1. Ti<sub>6</sub>SnPb (space group No. 38): DFT (r2SCAN) mean distance from Pb to its 12 nearest neighbours 2.963 Å